DFT results

| crystal | space group | case | functional | remark | result |
|---|---|---|---|---|---|
| amorphous Ga-Zn mixed oxide with a molar Ga-to-Zn ratio of 1:5 | - | O atom (bonded to 4 Zn; 3.70 Å from the defect) (the higher in coupling of 2 such) at interstitial H (charge -1; as a hydroxyl; nearest metals Zn at 2.3 Å, Zn at 2.4 Å, Ga at 2.5 Å, Zn at 2.5 Å and Zn at 2.6 Å) | HSE06 on r2SCAN geometries | such values missed their lab check; a learned potential made the glass; it may ionize in a larger cell; metals trap two of the electrons, and in HSE06 such forms are almost never as stable as charge +1; includes a lasting rearrangement of the glass; the sign means little, as η is near 1 | quadrupole coupling C_Q of ¹⁷O 1.24 MHz |
| Cu | #225 | freestanding 0.72-nm-thick (100)-oriented thin film, thickness: 4 atomic layers, top-side adsorbate: ordered F at 7.8 atoms/nm², temperature: 300 K, transport direction: [011] | PBEsol on rescaled r2SCAN geometries | not checked against measurements | ballistic conductance per width 5.82 G₀/nm; ballistic conductance per cross-sectional area 0.633 ×10¹⁵ S/m²; ratio to the bulk's ballistic conductance per area 0.535; ratio to the bulk's conductivity (at the same constant relaxation time) 0.368; ratio to the clean film's ballistic conductance (along the same crystal direction) 0.513 |
| gaseous Ge(NH2)3⁻ | - | singlet, anion of: triamidogermanium | ωB97X-D3(BJ) | - | zero-point energy 2.066 eV |
| alpha-quartz SiO2 | P3221 | Mg on Si's site next to N on O's site, charge +1, C1 symmetry, local vibrational mode: the only one, mainly a stretch of O-N | PBEsol at r2SCAN's lattice | its lab check passed, but had no case like this | harmonic wavenumber 1374 cm-1 |
| 2% biaxially tensile-strained free-standing ML 2H-MoS2 containing one S_Mo defect | - | - | r2SCAN+rVV10 | such values missed their lab check | transition level above valence band (+1/0) -0.21 eV; transition level below conduction band (+1/0) 1.51 eV; transition level relative to the vacuum level (+1/0) -6.23 eV; transition level above valence band (0/-1) 1.19 eV; transition level below conduction band (0/-1) 0.11 eV; transition level relative to the vacuum level (0/-1) -4.83 eV |
| the reactant complex of the gas-phase addition MoO2(acac)2 + HCl → MoO(acac)2(OH)Cl | - | singlet; acac: acetylacetonate | ωB97X-D3(BJ) | - | H-Cl distance (bond that the reaction breaks) 1.30 Å; H-Cl Mayer bond order (bond that the reaction breaks) 0.92; Mo-Cl distance (bond that the reaction forms) 4.19 Å; Mo-Cl Mayer bond order (bond that the reaction forms) 0.03; H-O distance (bond that the reaction forms) 1.85 Å; H-O Mayer bond order (bond that the reaction forms) 0.04 |
| NH2- and H-passivated Si(100)-2×1 (one of each per dimer, NH2 lining one side of the row and H the other) | - | surface N atom (bonded to 2 H and Si, and to Al of the adsorbate; donating an H bond to N; 0.1 Å below the adsorbate-free surface's top heavy atom) beside intact adsorbed AlCl3, surface coverage 0.85 nm⁻² | r2SCAN on r2SCAN+rVV10 geometries | - | Bader charge of N (ground state) -1.75 e; Bader charge of N (with the core hole, counting its charge) -1.51 e |
| SiHBr2_ads → SiBr2_ads + H_ads on silicon-terminated tetragonal MoSi2(112) | - | - | harmonic transition-state theory on rev-vdW-DF2 | this method missed its lab check on barriers | log10 of the forward rate constant in s⁻¹ (200 °C) 6.8; log10 of the forward rate constant in s⁻¹ (300 °C) 7.8; log10 of the forward rate constant in s⁻¹ (400 °C) 8.5; log10 of the backward rate constant in s⁻¹ (300 °C, per site at unit coverages) 5.2 |
| wurtzite ZnO | #186 | Cr incorporated on the Zn sublattice, under the most favourable growth conditions for the dopant, Δμ_Cr = -1.46 eV and Δμ_Zn = 0 eV relative to the elemental phases | r2SCAN with HSE06 band edges | not converged with the cell's size; a lower state may be missing; an unsure finite-size correction; not checked against measurements | formation energy with Fermi level at valence band top (charge +3) -2.37 eV |
| Rh | #225 | vacancy-assisted diffusion of substitutional Ga on Rh sites, path: the lowest for long-range travel | DFT-PBEsol | this method missed its lab check | migration barrier at a hydrostatic volume change of -1.5% 1.839 eV; migration barrier at a hydrostatic volume change of +1.5% 1.724 eV; migration barrier at -2% biaxial strain in the (111) plane in the most favourable orientation 1.817 eV; migration barrier at +2% biaxial strain in the (111) plane in the most favourable orientation 1.617 eV; migration barrier at -1% strain under uniaxial stress along [100] in the most favourable orientation 1.744 eV; migration barrier at +1% strain under uniaxial stress along [100] in the most favourable orientation 1.673 eV |
| CrO⁻ formation by gas-phase elimination of atomic O from CrO2⁻ | - | - | ωB97M-V//ωB97X-D3(BJ) | not checked against measurements; unsure, as CCSD(T) disagrees; a ground state's spin is unsure | dissociation energy at 0 K 6.38 eV |
| gas-phase reaction Si(CH3)3(N(CH3)2) + Si(NH2)(OSiH3)3 → Si(CH3)3(NH2) + Si(OSiH3)3(N(CH3)2) | - | second reactant: a molecular model of an amino group on oxide; surface modeled: silicon oxynitride | ωB97M-V//ωB97X-D3(BJ) | not checked against measurements | reaction enthalpy at 298 K -3.2 kJ/mol; Gibbs energy of reaction at 100 °C and 1 bar -2.8 kJ/mol; Gibbs energy of reaction at 200 °C and 1 bar -2.7 kJ/mol; Gibbs energy of reaction at 300 °C and 1 bar -2.6 kJ/mol; Gibbs energy of reaction at 400 °C and 1 bar -2.5 kJ/mol |
| amorphous InGaZnO4 (a-InGaZnO4) | - | Zn atom (bonded to 5 O at 1.94 to 2.33 Å), defect-free, melt-quenched sample 1 | r2SCAN with semicore states | such values missed their lab check; a learned potential made the glass | quadrupole coupling C_Q of ⁶⁷Zn -18.8 MHz |
| the gas-phase ion-pair formation e⁻ + MoCp(NO) → MoCp⁺ + NO⁻ + e⁻ | - | - | PBE0-D3(BJ)//ωB97X-D3(BJ) | not checked against measurements; a ground state's spin is unsure | thermochemical threshold energy at 0 K 9.09 eV |
| VN | #187 | vacancy-mediated migration of Co, on the V sublattice, in a pair with one V vacancy | optB86b-vdW on r2SCAN geometries | not checked against measurements | solute-vacancy binding energy (positive if they attract) 0.18 eV |
| zinc-blende GeSi | - | P incorporated on the Ge sublattice, ordered model, q = +1, without phonon-carrier scattering | PBEsol (partly with r2SCAN force constants) + T-matrix and Boltzmann transport | the same calculation in r2SCAN missed its lab check on dopants that give free carriers; the real, disordered material conducts heat much less well | threshold defect concentration (lowering the lattice thermal conductivity at 300 K by 10%) 2.4e+19 cm⁻³; threshold defect concentration (lowering the lattice thermal conductivity at 300 K by 50%) 3.8e+20 cm⁻³ |
| the gas-phase dissociation CF3CHF⁺ → CF3CF + H⁺ | - | parent molecule: 1,2,2,2-tetrafluoroethyl radical | ωB97M-V//ωB97X-D3(BJ) | not checked against measurements | dissociation energy at 0 K 7.96 eV |
| C11b-phase WSi2 bicrystal boundary of symmetric tilt type, with grain boundary plane (338) and rotation axis [1-10] | - | - | RPBE | not checked against measurements; a lower structure may exist | grain boundary energy 2.070 J/m² |
| pristine TiN(100) | - | reaction [C2H3O2]* + MoCp2H2 → H* + [C2H3O2]MoH(C5H5)2* (MoCp2H2 = bis(cyclopentadienyl)dihydridomolybdenum) at a full inhibitor layer of acetic acid (bound by AcOH → C2H3O2* + ½ H2; 5.6 per nm²), surface cell area 1.78 nm² | rev-vdW-DF2//r2SCAN+rVV10 | not checked against measurements; a higher saddle may lie on the way; an unconfirmed saddle | transition-state energy (relative to the separated reactants) 2.94 eV; activation barrier (from the adsorbed state) 3.36 eV |
| Ir(111) surface with a 1/4 ML (2×2) oxygen overlayer in fcc hollow sites | - | surface Ir atom (bonded to 9 Ir, and to C of the adsorbate; 1.2 Å below the adsorbate-free surface's top heavy atom; one of 2 alike) beside reacted dicobalt hexacarbonyl tert-butylacetylene (split into C10H10Co2O4 (on Ir), CO (on Ir and O) and CO2 (with O from the slab, with no bond to the surface)), surface coverage 0.98 nm⁻² | PBEsol ΔSCF on r2SCAN+rVV10 geometries | its lab check passed, but had no case like this; other products may be lower | core-level Ir 4f7/2 binding energy (from the Fermi level, calibrated to one measured line) 60.53 eV; core-level Ir 4f7/2 binding-energy shift (relative to the substrate's own line) -0.28 eV |
| isolated neutral Rh–W atom pair | - | most stable electronic state found within the spin-unrestricted approach | scalar-relativistic r2SCAN | - | expectation value of S² (0.4 Å apart) 3.76; expectation value of S² (0.45 Å apart) 8.76; expectation value of S² (0.5 Å apart) 8.75; expectation value of S² (0.6 Å apart) 8.75; expectation value of S² (0.7 Å apart) 8.75; expectation value of S² (0.8 Å apart) 4.16 |
| clean Ru(0001) surface | - | reaction [C6H15O3Si]* + Hf(OtBu)4 → OtBu* + [C6H15O3Si]Hf(OtBu)3* (Hf(OtBu)4 = tetrakis(tert-butoxo)hafnium) at a full inhibitor layer of trimethoxy(propyl)silane (bound by Si(nPr)(OMe)3 → SiC6H15O3* + ½ H2; 1.9 per nm²), A = 1.57 nm², P = 10 Pa | transition-state theory on r2SCAN+rVV10 | not checked against measurements; a structure isn't fully relaxed; from a constrained structure, not a true saddle; the final products' energy is unknown; with estimated vibrations | log10 of the net rate per site in s⁻¹, ignoring competing reactions (150 °C) -30.4; log10 of the net rate per site in s⁻¹, ignoring competing reactions (250 °C) -25.6; log10 of the net rate per site in s⁻¹, ignoring competing reactions (350 °C) -22.3 |
| beta-Si3N4 | P63/m | As on Si's site, charge -3, atom: N with 2 Si at 1.70 to 1.71 Å and 1 As at 1.95 Å, 1.8 Å from the defect | HSE06 ΔSCF on r2SCAN geometries | such values missed their lab check | core-level N 1s binding-energy shift (relative to the same site in the perfect crystal) -2.25 eV; core-level N 1s binding-energy shift (relative to the mean over N's sites in the perfect crystal) -2.15 eV |
| the aqueous cleavage of the Si-N bond of Si(NH2)3-NHSiH3 (a cluster model of silicon nitride) by OH⁻ | - | 3 further explicit waters, etchant at 1 mol/L, associative path | DLPNO-CCSD(T)/CBS//B3LYP-D4 plus ωB97M-V/SMD solvation | this method missed its lab check; ωB97M-V's Si-N barriers are far below those from measured etch rates | Gibbs energy barrier at 25 °C (largest rise from the reactants or any minimum reached first) 69.2 kJ/mol; log10 of the Eyring rate per bond in s⁻¹ (25 °C, 1 mol/L of etchant) 0.7 |
| bare W(110) | - | AlCl3 adsorbed on a full inhibitor layer of aniline (bound by aniline → C6H6N* + ½ H2; 2.0 per nm²), less one molecule per cell,, 1.48 nm² cell | optB88-vdW//r2SCAN+rVV10 | not checked against measurements | molecular adsorption energy (negative if bound) -2.82 eV |
| the reaction Me-amd* + NH3* → HMe-amd* + NH2* on Ni(111) | - | HMe-amd: N,N'-dimethylacetamidine, Me-amd: N,N'-dimethylacetamidinate | rev-vdW-DF2 | this method missed its lab check | activation barrier from the separately adsorbed reactants 0.81 eV |
| SiO2 (nitrided) on SiC (4H polytype, polar planes) | - | interstitial O (charge -2; 0.6 Å into the amorphous SiO2 from the interface at the C face (000-1) of 4H-SiC; nearest its centre are O at 0.0 Å, C at 1.4 Å and Si at 1.7 Å) in a stack | PBEsol on HSE06 geometries | atoms' shifts narrowly missed their lab check; one small model of the interface; a lower structure may be missing | initial-state O 1s binding-energy shift caused by the defect (one atom 3.2 Å from the defect's centre, the higher in value of 2 sorts there) -0.79 eV; initial-state N 1s binding-energy shift caused by the defect (one atom 3.2 Å from the defect's centre) -0.75 eV; initial-state Si 2p binding-energy shift caused by the defect (one atom 3.2 Å from the defect's centre) -1.31 eV; initial-state Si 2p binding-energy shift caused by the defect (one atom 3.3 Å from the defect's centre) -1.06 eV |
| electron-induced loss of a singly charged fluorine cation from gas-phase SnHF2 leaving neutral SnHF and 2 free electrons | - | - | B2GP-PLYP-D3(BJ)//ωB97X-D3(BJ) | not checked against measurements | thermochemical threshold energy at 0 K 20.80 eV |
| gaseous Ga(OAc)3 | - | name: tris(acetato)gallium | binary-encounter-Bethe (BEB) theory on Hartree-Fock orbitals with an ωB97M-V threshold | not checked against measurements | total electron-impact ionization cross section at 12 eV 0.337 Å²; total electron-impact ionization cross section at 15 eV 1.47 Å²; total electron-impact ionization cross section at 20 eV 5.25 Å²; total electron-impact ionization cross section at 30 eV 12.5 Å²; total electron-impact ionization cross section at 50 eV 19.8 Å²; total electron-impact ionization cross section at 70 eV 22.3 Å² |
| second transition state in the aqueous cleavage of the Si-C bond of Si(CH2SiH3)2F-CH2SiH3 (a cluster model of SiC or SiCO) by F⁻ | - | 3 further explicit waters, etchant at 1 mol/L, associative path; at this point: Si-C breaks and 2 H transfers | B3LYP-D4/C-PCM | - | Si-C distance (bond to the leaving group) 2.876 Å; magnitude of the imaginary frequency 291 cm-1 |
| atomic O adsorbed on fluorinated α-Al2O3(0001), with 5.1 terminal F and 5.1 bridging F per nm² | - | coverage of 0.73 nm⁻² | rev-vdW-DF2//r2SCAN+rVV10 | not checked against measurements; a bond of the surface opens | adsorption energy (negative if bound) -1.70 eV; adsorption energy (against half a free O2 molecule) 1.38 eV |
| the reaction 2 Ru(dmbd)(CO)3(g) + 3 SiH4(g) → Ru2Si3(s) + 4 CH3CCH(g) + 6 CO(g) + 8 H2(g) | - | dmbd: 2,3-dimethylbutadiene | rev-vdW-DF2 | this method missed its lab check, putting depositions too far uphill | electronic reaction energy 9.84 eV; reaction free energy with each gas at 1 bar (200 °C) -0.02 eV; reaction free energy with each gas at 1 bar (300 °C) -1.82 eV; reaction free energy with each gas at 1 bar (400 °C) -3.61 eV |